Calculated properties

Task: estimate the r²SCAN+rVV10 result for the (001) surface plane of SnCrO₄F₂ [C2/m, #12].
Answer: E_vac − E_VBM (semilocal DFT) 9.89 eV and electron affinity at the semilocal level 7.34 eV

Task: estimate the r²SCAN+rVV10 result for the (0001) surface plane of K₂TeO₃ (potassium tellurite) [P-3, #147] (against: Si) (remark: about 0.6 eV more on a face of like energy).
Answer: E_vac − E_VBM (semilocal DFT) 4.15 eV and electron affinity at the semilocal level 0.29 eV